First-principles data

| Formula | System | Method | Remark | Energy cost of removing a neutral fluorine atom with all atomic positions fixed [eV] |
|---|---|---|---|---|
| fluorinated monoclinic HfO2(001), with 7.6 bridging F per nm², then modified (added HF: 0.9 per nm²) | recoil ejection of F from the surface, kick along the outward normal to the F atom, which has 1 F-Hf bond to the surface and is outermost, 1.06 nm² cell at 0 K | r²SCAN+rVV10 on r²SCAN geometries | not checked against measurements | 7.30 |